HSE06 run on Ta2ZnAl (space group I4/mmm) finished: calculated band-gap energy = 0.00 eV
PBEsol+SOC run on HfNb2V3N6 (space group P312, no. 149) finished: DOS near E_F (about ±0.4 eV) = 0.451 states/eV per atom, highest spin moment of any atom = 0.572 Bohr magnetons, largest single-atom μ_orb (magnitude) = 0.019 Bohr magnetons
PBEsol run on BaLa3Al8 (space group P3m1, no. 156) finished: incompressibility = 64 GPa
HSE06+D3(BJ) run on tin ditelluride (SnTe2) (space group R-3m, no. 166) finished: calculated band-gap energy = 0.00 eV
PET-MAD-S 1.6 (machine-learned potential) run on NaLiTa2S4 (space group P-3m1, no. 164) finished: lowest zone-center optical phonon frequency (negative if imaginary) = 47.33 1/cm, isotropic average of the lattice thermal conductivity tensor at 300 K = 8.513 W/mK, in-plane (⊥ c) lattice thermal conductivity at 300 K = 11.44 W/mK, lattice thermal conductivity κ_L along c at 300 K = 2.657 W/mK, mean κ_lat of the monoisotopic crystal at T = 300 K = 8.560 W/mK
r²SCAN run on BaKAuF6 (space group C2, no. 5), keeping the BaAgAuF6 lattice finished: average nearest-neighbour interatomic distance = 2.172 angstrom, avg. NN distance at the K site (4 neighbors) = 2.610 angstrom
r²SCAN run on Hg4RhNi (space group I4/mmm) finished: speed of sound (shear waves, polycrystal) = 1.773 km s⁻¹, Debye temperature Θ_D from the average sound velocity = 215.8 K
optB88-vdW run on Ba2HgO2Br2 (space group C2/m, no. 12) (remark: doubtful: it includes the strain energy of another functional's geometry) finished: E_f = -2.26 eV/atom
LAK run on CsRbSr2As2 (space group P4mm, no. 99) finished: average volume per atom = 41.2 A^3/atom
HSE06 run on KZnHgAlS4 (space group C2) finished: calculated band-gap energy = 2.52 eV
OFR2 run on IrRhCdGa (space group F-43m, no. 216) finished: E_f = -0.20 eV/atom
Stillinger-Weber (force field) run on ordered Zn0.625Hg0.375S (space group P3m1, no. 156) finished: average volume per atom = 21.7 A^3/atom
BEEF-vdW run on Nb2Ta2GeSi (space group P4mm, no. 99) (remark: doubtful: the cell is unstable against strain in DFT) finished: elastic modulus C11 = 197.1 GPa, elastic modulus C12 = 234.3 GPa, elastic modulus C13 = 102.2 GPa, elastic modulus C33 = 366.5 GPa, elastic modulus C44 = 68.09 GPa
PBEsol run on VGaFe2 (space group P4/mmm) finished: incompressibility = 242 GPa
HISS run on RhGaS (space group Pmn21), +2% uniaxial strain along [010] finished: average volume per atom = 16.1 A^3/atom
PBEsol run on In2GaAl3Sb6 (space group P31m, no. 157) finished: average volume per atom = 30.7 A^3/atom
r²SCAN run on Mn2RhGe (space group P4/mmm, no. 123) finished: density = 8.361 g cm⁻³, average nearest-neighbour interatomic distance = 2.715 angstrom, a-axis lattice constant = 3.845 angstrom, unit-cell edge length c = 3.834 angstrom, avg. NN distance at the Rh site (12 neighbors) = 2.716 angstrom
PBEsol run on AgHg2InSe4 (space group I-42m, no. 121) (remark: without LO-TO splitting) finished: top zone-centre optical mode = 198 1/cm
SevenNet-0 (machine-learned potential) run on Hf2NiSi2 (space group Immm, no. 71) finished: E_f = -0.85 eV/atom
PBEsol run on Ga3AlP2Sb2 (space group R3m), +2.4% uniaxial strain along [11-20] finished: energy relative to the unstrained structure = 3.594 meV atom⁻¹, uniaxial stress (+ tensile, − compressive) = 2.021 GPa
r2SCAN+D3(BJ) run on Hf2PtS5Se (space group P3m1, no. 156), uniaxial [1-100] strain of +1% finished: energy relative to the unstrained structure = 1.005 meV atom⁻¹, uniaxial stress (+ tensile, − compressive) = 1.502 GPa
r²SCAN run on cadmium(II) selenide (CdSe) (space group Fm-3m, no. 225), +2% (001) biaxial strain finished: DOS near E_F (about ±0.2 eV) = 0.165 states/eV per atom, avg. Fermi velocity v_F = 3.038 10⁵ m/s, energy relative to the unstrained structure = 6.789 meV atom⁻¹, average in-plane stress (σ_xx + σ_yy)/2 (tensile > 0) = 2.254 GPa
HSE06 run on Ga4AlP4Sb (space group Imm2, no. 44) finished: lowest zone-center optical phonon frequency (negative if imaginary) = 69.74 1/cm
r2SCAN+D4 run on InBr2Cl (space group C2, no. 5) finished: calculated band-gap energy = 3.27 eV